Simulation summary

| compound | space group | system | theory | remark | result |
|---|---|---|---|---|---|
| SiOCH model surface of methylated a-SiO2 (2.8 Si-CH3/nm², 1.4 OH/nm²) | - | reaction O-[C3H9Si]* + HfCl4 → O-HfCl3* + [C3H9Si]Cl at a full inhibitor layer of (dimethylamino)trimethylsilane (bound by SiMe3(NMe2) + H* → SiC3H9* + C2H7N; 0.7 per nm²), cell footprint 1.45 nm² | r²SCAN+rVV10 | not checked against measurements; one patch of a glass that a learned potential made; the slab may have a lower form | energy of the transition state with respect to the separated reactants 0.90 eV; transition-state energy relative to the adsorbed state 1.35 eV; adsorbed-product state energy with respect to the isolated reactants -0.51 eV; overall energy change of reaction from isolated reactants to isolated products 0.01 eV |
| antiparallel-stacked heterobilayer of SnS2 atop GaS with the stacking sequence AbbA BaC | - | stacking sequence read from the bottom up, capital letters denote anions, lattice-matched by strain | HSE06 on r²SCAN+rVV10 geometries | not checked against measurements | computed E_g 1.77 eV |
| B2 MgY | - | geometry optimized at the r²SCAN level | HSE06 + Boltzmann transport with a constant mean free path | not checked against measurements | orbital contribution to the transverse MR ratio (3-axis avg., B·λ = 100 T·nm) 0.75 %; orbital contribution to the transverse MR ratio (3-axis avg., B·λ = 1000 T·nm) 15 %; orbital Δρ_∥/ρ_0 averaged over three axes at Bℓ = 100 T·nm 0.36 %; orbital Δρ_∥/ρ_0 averaged over three axes at Bℓ = 1000 T·nm 6.1 % |
| zinc-blende GaP | F-43m | H on P's site, charge +2, H relaxed off the site, no free-carrier scattering | r²SCAN + T-matrix and Boltzmann transport | this method missed its lab check on dopants that give free carriers; the defect's scattering is probably a little low; rough, as an atom is too loosely held to be harmonic | 300 K lattice thermal conductivity at a defect density of 1E17 cm-3 101 W m-1 K-1; lattice thermal conductivity at 300 K for a defect concentration of 1 × 10¹⁸ cm⁻³ 87.1 W m-1 K-1; 300 K lattice thermal conductivity at a defect density of 1E19 cm-3 53.3 W m-1 K-1; lattice contribution to the thermal conductivity at 300 K with 1 × 10²⁰ defects per cm³ 24.3 W m-1 K-1 |
| hydroxylated MgO(111), with 13.1 bridging OH per nm² | - | band of the antisymmetric deformation of CH3 bonded to Si (6 modes per cell) at the reacting site after the step O-H* + SiMe3(NMe2) → O-SiMe3* + HNMe2, 0.9 nm² cell | PBEsol | such values missed their lab check in r2SCAN+rVV10; the product may have lower forms | intensity-weighted ⟨ν̃_harm⟩ 1410 cm-1 |
| amorphous Al2O3 with 7.2 OH per nm² | - | inhibitor layer of 1,2-ethanedithiol (bound by ethanedithiol + OH* → C2H5S2* + H2O), 1.11 nm² cell, 0.9 molecules per nm² | r²SCAN+rVV10 | one patch of a glass that a learned potential made; the slab has a lower form | mean surface-adsorbate S-Al bond length 2.41 Å; mean Q_Bader of a molecule's largest adsorbed fragment -0.78 e; Δμ per cell vs. the uninhibited surface (positive for positive end outward) 0.11 e Å |
| gas-phase reaction Ru(EtCp)2 + SiH(NH2)3 → RuH(EtCp) + Si(NH2)3(cyclo[C(CH2CH3)CHCHCHCH]) | - | second reactant: a molecular model of a hydride on nitride; surface modeled: silicon nitride | transition-state theory with Eckart tunneling on PBE0-D3(BJ)//ωB97X-D3(BJ) | not checked against measurements; in ωB97M-V at 300 °C it's limited by the products' separation, so only an upper bound; another of the model's groups binds in the highest saddle, which may lie too low | log₁₀ of the second-order rate constant (cm³ molecule⁻¹ s⁻¹) in the infinite-pressure limit at 100 °C -57.0; log₁₀ of the second-order rate constant (cm³ molecule⁻¹ s⁻¹) in the infinite-pressure limit at 200 °C -46.4; log₁₀ of the second-order rate constant (cm³ molecule⁻¹ s⁻¹) in the infinite-pressure limit at 300 °C -39.5; log₁₀ of the second-order rate constant (cm³ molecule⁻¹ s⁻¹) in the infinite-pressure limit at 400 °C -34.7 |
| gas-phase Cl-loss channel [CH2ClCH2Cl]⁺ → [CH2ClCH2]⁺ (isomerized) + Cl | - | parent molecule: 1,2-dichloroethane | ωB97M-V//ωB97X-D3(BJ) | not checked against measurements | energy of dissociation at 0 K 0.59 eV |